DFT results

Ta2NaKO6 (space group No. 38) by r2SCAN+D3(BJ)-ATM → calculated max. energy gap near EF 2.761 eV, calculated E_LUMO − E_HOMO 2.761 eV
MgZrPtPd (space group F-43m), (110) surface, 13.7 Å film by LDA → electron work function 4.17 eV
ordered Ta0.5Nb0.5W3 (space group No. 65), neutral niobium vacancy, supercell size: 32 atoms by r2SCAN → D(E) averaged from about 0.4 eV below to about 0.4 eV above EF 0.497 states/eV per atom
CoZr2S4(010) (space group No. 8), 5.4-Å-thick slab by PBEsol → largest atomic spin magnetic moment 1.624 Bohr magnetons
In4P3As (space group R3m), (11-20) surface, 6.3 Å film by MACE-MPA-0+D3(BJ) (machine-learned potential) → surface energy γ 0.74 J m-2
Cu4HfY (space group No. 123) by BEEF-vdW → ΔHf -0.15 eV atom⁻¹
Ca2AuO2Br (space group R-3m) by PBEsol → C33 112.5 GPa, C44 17.05 GPa, Poisson's ratio (Hill) 0.337, longitudinal wave velocity of the polycrystalline aggregate 4.087 km s⁻¹, transverse acoustic velocity vT in polycrystalline form 2.028 km s⁻¹, Debye temperature derived from elastic moduli 252.3 K
NiRh3Mg4 (space group No. 166), neutral magnesium vacancy (next to 3 Ni and 5 Rh), supercell size: 32 atoms by HISS → D(E) averaged from about 0.4 eV below to about 0.4 eV above EF 0.372 states/eV per atom
ordered CdS0.2Te0.8 (space group No. 8), neutral tellurium vacancy (site 4 of 4), supercell size: 30 atoms by PBE0@PBE (remark: doubtful) → calculated max. energy gap near EF 1.700 eV
CoGaGe, (110) film, about 10 Å thick (on the ordered crystal's own axes), with Fe for the outermost Co by PBEsol → mean nearest-neighbor separation 2.403 angstrom, distance between the outermost atomic planes 7.986 angstrom, substituent–host NN distance in the slab 2.392 angstrom
MoWS2Te2 (space group No. 6), neutral tungsten antisite on the molybdenum site (site 1 of 2), supercell size: 24 atoms by GW (G0W0 from r2SCAN) → calculated max. energy gap near EF 1.022 eV, calculated E_LUMO − E_HOMO 1.022 eV
ZrSrO3 (space group No. 12), neutral strontium vacancy, supercell size: 40 atoms by PBEsol (remark: doubtful) → net spin magnetisation per cell 2 Bohr magnetons, largest atomic spin magnetic moment 0.471 Bohr magnetons
AgW6(10-10) (space group No. 148), 10.3-Å-thick slab by HISS → D(E) averaged from about 0.2 eV below to about 0.2 eV above EF 0.481 states/eV per atom
WTa6C7(001) (space group No. 12), 13.9-Å-thick slab by r2SCAN → electron work function 3.89 eV
Ga5MgPt4 (space group No. 8) by r2SCAN → D(E) averaged from about 0.4 eV below to about 0.4 eV above EF 0.245 states/eV per atom, E_mix (ref. Pt2Mg3 and Pt2Ga3, both P-3m1) -44.47 meV atom⁻¹
V2Ta4C3 (space group No. 156), manganese on the tantalum site (site 3 of 4), 1 in every 16 substituted by PET-OMat-S (machine-learned potential) → substitutional energy 1.14 eV
alpha-Ta2C (space group P-3m1), Ir substituting for Ta, 1 in 18 by HSE06 → D(E) averaged from about 0.4 eV below to about 0.4 eV above EF 0.237 states/eV per atom
melilite-type ZnSr2Si2O7, boron on the silicon site, 1 in every 8 substituted by HSE06 → unit-cell edge length a 7.984 angstrom, length of lattice vector c 5.165 angstrom, average distance from the dopant site to its 4 nearest neighbors 1.470 angstrom, relative change in mean atomic volume -1.151 %
Sc2Zr6Si (space group No. 71) by r2SCAN → D_calc 5.601 g/cm^3, mean nearest-neighbor separation 3.043 angstrom, unit-cell edge length a 4.239 angstrom, b-axis lattice constant 9.595 angstrom, length of lattice vector c 9.699 angstrom, average distance d_avg from Sc to the 12 nearest atoms 3.183 angstrom
Be2SrP2(101) (space group No. 139), 10.5-Å-thick slab by PBEsol → VBM depth below vacuum 4.87 eV
La3NTeSe (space group No. 11) by r2SCAN → smallest interatomic separation 2.254 angstrom
CoCuSnBi (space group P3m1), (11-20) surface, 6.1 Å film by r2SCAN → mean nearest-neighbor separation 2.537 angstrom, distance between the top and bottom atomic planes of the slab 4.374 angstrom, smallest interatomic separation 2.481 angstrom
Mo5W4 (space group No. 139), rhenium on the tungsten site, 1 in every 12 substituted by HSE03 → D(E) averaged from about 0.4 eV below to about 0.4 eV above EF 0.484 states/eV per atom
Rh5FeTi2B2 (space group No. 127), neutral iron antisite on the titanium site, supercell size: 40 atoms by r2SCAN → average outward relaxation of the first-neighbor shell around the defect 0.002 angstrom, displacement d_max of the most displaced host atom 0.053 angstrom
Na2FrSbS4 (space group No. 121) by PBEsol → mean atomic volume 30.0 Å³ per atom
FeAl (space group Imma) by SCAN+rVV10 → magnetization M 1.09 μ_B/atom
GaIr3Y2 (space group No. 166) by HSE12s+SOC → D(E) averaged from about 0.4 eV below to about 0.4 eV above EF 0.501 states/eV per atom
Pd5NbMg4 (space group No. 123), neutral niobium vacancy, supercell size: 40 atoms by r2SCAN → average outward relaxation of the first-neighbor shell around the defect -0.093 angstrom, displacement d_max of the most displaced host atom 0.186 angstrom
MgBa3Ge2 (space group No. 72) by r2SCAN+D3(BJ) → mean atomic volume 34.4 Å³ per atom
TiZr2HfO8 (space group No. 44) by PBEsol → εs 62.6
Li2AgVS3Se (space group Cm) by PBEsol → electron effective mass m* 2.51 m_0
NiSe (space group P-3m1) by LDA → D(E) averaged from about 0.2 eV below to about 0.2 eV above EF 0.851 states/eV per atom, Fermi velocity averaged over the Fermi surface 3.601 10⁵ m/s